DFT results

OH/H-terminated Si(100)-(2×1) (one of each per dimer, all OH on the same side of the row) after replacement of 3.4 OH per nm² by F, recoil ejection of F from the surface, F knocked outward at 0° to the surface normal, no atom higher, 1 F-Si bond to the substrate, 1.18 nm² supercell at 0 K by PBEsol on r2SCAN geometries (remark: the same calculation in r2SCAN missed its lab check on differences between elements' cohesive energies) -> energy cost of removing a neutral fluorine atom with all atomic positions fixed 6.17 eV